Compound, Symmetry, System, Method, Result
La3Cu4Al4, "I-42m, #121", "Zn on the Cu site, 1 in 12", r²SCAN, DOS within ~0.4 eV of EF 0.498 states/eV per atom
Mn2CoO6, "P-31m, #162", "two-dimensional crystal, 1 layer", r2SCAN+D3(BJ), avg. NN distance rNN 1.880 angstrom; distance between the outermost atomic planes 1.895 angstrom; unit-cell parameter a 4.899 angstrom